1. orthorhombic HfIrSn [#62]: PET-OMat-S (machine-learned potential) Debye temperature ΘD from the average sound velocity 204.1 K
2. tetragonal Ag2AuIn [#123], same cell size and shape as Ni2AuIn: r²SCAN Debye temperature ΘD from the average sound velocity 253.7 K
3. tetragonal Cs3Au2I [#123]: GGA-PBEsol Debye temperature ΘD from the average sound velocity 109.9 K
4. tetragonal MgCdSe2 [#115]: GGA-PBEsol Debye temperature ΘD from the average sound velocity 204.3 K
5. orthorhombic Ru2NiSn3 [#65]: r²SCAN Debye temperature ΘD from the average sound velocity 357.1 K
6. monoclinic Si3C2Ge [#8]: SevenNet-l3i5 (machine-learned potential) Debye temperature ΘD from the average sound velocity 532.4 K
7. TiV2Mn [Fm-3m], on the lattice of TiV2Mo: r²SCAN (remark: doubtful) Debye temperature ΘD from the average sound velocity 541.4 K
8. monoclinic Al5N3As2 [#5]: SevenNet-0 (machine-learned potential) Debye temperature ΘD from the average sound velocity 471.4 K
9. monoclinic In8Sb2AsP3 [#6]: GGA-PBEsol Debye temperature ΘD from the average sound velocity 229.3 K
10. NbWMo4 [Cmmm]: HISS Debye temperature ΘD from the average sound velocity 456.0 K
11. NiCu2Al4 [Cmmm]: r²SCAN Debye temperature ΘD from the average sound velocity 561.2 K
12. monoclinic Sr2ZnO2I2 [#12]: GGA-PBEsol Debye temperature ΘD from the average sound velocity 209.4 K
13. rhombohedral Au3VSSe3 [#160]: GGA-PBEsol Debye temperature ΘD from the average sound velocity 169.1 K
14. orthorhombic AlB4As5 [#44]: MACE-MPA-0 (machine-learned potential) Debye temperature ΘD from the average sound velocity 463.6 K
15. orthorhombic BaCa2Sn [#63]: r²SCAN Debye temperature ΘD from the average sound velocity 186.7 K
16. tetragonal CsLiZnTe2 [#119]: LDA Debye temperature ΘD from the average sound velocity 201.3 K